| Crystal | Case | Functional | Remark | Infrared intensity gained (per cell, as that of one line of the same height) [km/mol] |
|---|---|---|---|---|
| α-cristobalite SiO2(101) slab bearing 4.9 single silanols (≡Si-OH) per square nanometer of surface | gain peak (mostly the O-H stretch of hydrogen-bonded OH bonded to Si) in the infrared difference spectrum (after less before, reacting groups only, field normal to the surface, 20 cm-1 line width) of the step O-SiMe3* + AlCl3 → O-AlCl2* + SiMe3Cl (earlier: SiMe3(NMe2) binds at O-H and loses NMe2 as HNMe2), 1.6 nm² surface cell | r2SCAN+rVV10 | not checked against measurements; the product may have lower forms | 150 |